Computed values

Hf in place of one Al atom in the top plane of the Al-terminated NiAl(100) surface
functional: rev-vdW-DF2
remark: this method missed its lab check on pure metals
segregation energy ΔE_seg referenced to a like site 5.7 Å beneath the surface (negative values favour this site): -0.61 eV

Hf in place of one N atom in the top plane of the N-terminated ε-TaN(10-11) surface, Hf relaxes off the site
functional: RPBE on rescaled rev-vdW-DF2 geometries
remark: the same calculation in rev-vdW-DF2 missed its lab check on pure metals; reference state: metastable, as a structure with a displaced host atom lies over 1 eV lower
segregation energy ΔE_seg referenced to a like site 4.8 Å beneath the surface (negative values favour this site): -7.52 eV

SiC (P6_3mc, no. 186), H interstitial at the (4,4) quadruple Shockley stacking fault on the (0001) plane, 4H polytype, Zhdanov stacking sequence running towards the silicon face, in the +1 charge state
functional: r²SCAN (VASP)
remark: not checked against measurements; a relaxation didn't converge; uncertain by about 0.01 eV from the potential step across the fault
E_seg to the most favorable site near the polar fault's center, referenced to the side where the guest is lower in energy (negative = binding): 0.074 eV